Computed values

| Crystal | Symmetry | Case | Method | Remark | Lowest resonant phonon-scattering frequency, sharp or broad, from the scattering phase shifts [THz] |
|---|---|---|---|---|---|
| 4H-carborundum | P6₃mc | Mo_Si, 4H phase, k-type Si position, uncharged defect, 2 unpaired e⁻ | r2SCAN + T-matrix | not checked against measurements; leaves out scattering by the defect's spin or reorientation | 3.8 |
| cubic boron nitride | F4̄3m | Naᵢ, in the q = +1 charge state | r2SCAN + T-matrix | not checked against measurements; the defect's scattering is probably a little low; a charged defect's resonance can depend on the cell's size | 10 |
| magnesium monoxide | - | Sb_Mg, in the q = +3 charge state | r2SCAN + T-matrix | not checked against measurements; the defect's scattering is probably a little low; a charged defect's resonance can depend on the cell's size | 5.1 |
| gallium mononitride | - | S_N, in the q = +1 charge state | HSE06 (partly with r2SCAN force constants) + T-matrix | not checked against measurements; the defect's scattering is probably a little low; a charged defect's resonance can depend on the cell's size | 4.0 |
| gallium monoarsenide | - | Au_Ga, in the q = -2 charge state | HSE06 (partly with r2SCAN force constants) + T-matrix | not checked against measurements; the defect's scattering is probably a little low; a charged defect's resonance can depend on the cell's size; from a small supercell, whose images affect the defect strongly | 1.3 |
| cubic carbon | Fd3̄m | Pt_C, in the q = +2 charge state | PBEsol (partly with r2SCAN force constants) + T-matrix | not checked against measurements; from a small supercell, whose images affect the defect strongly | 4.6 |
| zinc blende boron monophosphide | F4̄3m | Ta_B, charge state 0, 2 unpaired spins | r2SCAN + T-matrix | not checked against measurements; leaves out scattering by the defect's spin or reorientation | 2.6 |
| zinc-blende InP | F-43m | interstitial Au, charge +1 | r2SCAN + T-matrix | not checked against measurements; the defect's scattering is probably a little low; a charged defect's resonance can depend on the cell's size | 1.0 |
| cubic boron monoarsenide | F4̄3m | Mo_B, charge state +1, 2 unpaired electrons | HSE06 (partly with r2SCAN force constants) + T-matrix | not checked against measurements; leaves out scattering by the defect's spin or reorientation; from a small supercell, whose images affect the defect strongly | 2.5 |
| β-gallium sesquioxide | C2/m | Ta_Ga, Ga_oct site, defect charge +2 | HSE06 (partly with r2SCAN force constants) + T-matrix | not checked against measurements; the defect's scattering is probably a little low; a charged defect's resonance can depend on the cell's size | 2.3 |
| rutile GeO2 | P42/mnm | vacancy on O's site, neutral | HSE06 (partly with r2SCAN force constants) + T-matrix | not checked against measurements; a lower structure may have been missed; this charge state may not be the stable one | 3.1 |
| indium monoarsenide | - | Li_In, in the q = -2 charge state | HSE06 (partly with r2SCAN force constants) + T-matrix | not checked against measurements; the defect's scattering is probably a little low; a charged defect's resonance can depend on the cell's size; the change in the bonds probably reaches beyond the atoms calculated | 2.4 |
| elemental silicon | - | Znᵢ, +1 charge state with 1 unpaired e⁻ | HSE06 (partly with r2SCAN force constants) + T-matrix | not checked against measurements; leaves out scattering by the defect's spin or reorientation | 2.7 |
| sapphire (aluminum(III) oxide) | - | As_O, zero net charge, N↑ − N↓ = 1 | PBEsol (partly with r2SCAN force constants) + T-matrix | not checked against measurements; leaves out scattering by the defect's spin or reorientation | 3.2 |
| aluminium nitride | - | Na_Al, in the q = -2 charge state | r2SCAN + T-matrix | not checked against measurements; the defect's scattering is probably a little low; a charged defect's resonance can depend on the cell's size | 5.5 |
| ZnInGaO4 | R3m | P on Ga's site, ordered model, charge +2 | HSE06 (partly with r2SCAN force constants) + T-matrix | not checked against measurements; the defect's scattering is probably a little low; a charged defect's resonance can depend on the cell's size; the real, disordered material conducts heat much less well | 4.1 |